Calculated properties

B2AlP2As (P3m1, no. 156); GGA-PBEsol; formation energy from the elements -0.09 eV per atom
InAuCuSb (P3m1, no. 156); PW91; formation energy from the elements -0.12 eV per atom
cadmium telluride; GGA-PBE; formation energy from the elements -0.46 eV per atom; vs experimental value: formation enthalpy -100 kJ/mol (β)
antiperovskite Sc3BPb; PET-OMAD-S (machine-learned potential); formation energy from the elements -0.55 eV per atom
NaZnAs (F-43m, no. 216); r²SCAN; formation energy from the elements -0.41 eV per atom
K4ZnP2 (R-3m); PBE+D3; formation energy from the elements -0.45 eV per atom
MoSeTe (R3m, no. 160); PBE+D3(BJ); formation energy from the elements -0.45 eV per atom
lead(IV) sulfide (P42/mnm, no. 136); LAK (remark: doubtful: it includes the strain energy of another functional's geometry); formation energy from the elements 0.05 eV per atom
GaAl2AsN4 (I-42m, no. 121); PET-OMat-S (machine-learned potential); formation energy from the elements -0.48 eV per atom
lanthanum hexaboride (Pm-3m, no. 221); LDA; formation energy from the elements -0.54 eV per atom; vs experimental value: formation enthalpy -400.4 kJ/mol (298 K, solution calorimetry in Pt)
ScLiGe (P63mc); GGA-PBE (remark: doubtful: it includes the strain energy of another functional's geometry); formation energy from the elements -0.65 eV per atom
Ti2CAl MAX phase; GGA-PBE; formation energy from the elements -0.74 eV per atom
tetragonal strontium carbide; r²SCAN; formation energy from the elements -0.22 eV per atom; vs experimental value: formation enthalpy -84.5 kJ/mol (tetragonal, 298 K)
MgZn2S3 (I-4m2, no. 119); GGA-PBE; formation energy from the elements -1.02 eV per atom
half-Heusler TiNiGe; GGA-PBEsol; formation energy from the elements -0.74 eV per atom
vacancy-ordered double perovskite Rb2PtCl6 (Fm-3m); rSCAN (remark: doubtful: it includes the strain energy of another functional's geometry); formation energy from the elements -1.47 eV per atom; vs experimental value: formation enthalpy -1245.6 kJ/mol (298 K)
HfSiC2 (P3m1, no. 156); PET-MAD-S 1.6 (machine-learned potential); formation energy from the elements -0.22 eV per atom
La3PbTe4 (Pm-3m); GGA-PBEsol; formation energy from the elements -1.26 eV per atom
Ta2WCN2 (P3m1, no. 156); GGA-PBE; formation energy from the elements -0.77 eV per atom
NbRu2Ir (P4/mmm); r²SCAN; formation energy from the elements -0.37 eV per atom
γ-MoC (P-6m2); PET-OMAD-S (machine-learned potential); formation energy from the elements -0.22 eV per atom; vs experimental value: formation enthalpy -8.4 kJ/mol, or -0.0435 eV/atom (simple hexagonal, 298 K)
chalcopyrite copper gallium diselenide; GGA-PBEsol; formation energy from the elements -0.46 eV per atom; vs experimental value: formation enthalpy -316.6 kJ/mol
CrMo3 (Fm-3m); GGA-PBE (remark: doubtful: it includes the strain energy of another functional's geometry); formation energy from the elements 0.09 eV per atom
ScMgGe (P63/mmc, no. 194); SevenNet-l3i5 (machine-learned potential); formation energy from the elements -0.43 eV per atom